{"formula": "In2Ga2Te2SeS", "case": "sheet", "xc": "PBEsol", "remark": "doubtful: it includes the strain energy of another functional's geometry", "energy of mixing from In4Te2SeS and Ga4Te2SeS as such sheets [meV/atom]": 7.313}
{"formula": "In3GaTe2SeS", "case": "sheet", "xc": "r2SCAN", "energy of mixing from In4Te2SeS and Ga4Te2SeS as such sheets [meV/atom]": 6.829}